Simulation summary

PBEsol run on Na2LiSn (F-43m), element: Na finished: E_bind (least tightly bound Na atom) = 0.75 eV, Na extraction potential at the weakest-binding occupied site = 0.75 V, volume occupied by the most loosely bound sodium atom = 14.3 Å3, change in net cell magnetisation due to a single neutral Na vacancy = 0.00 Bohr magnetons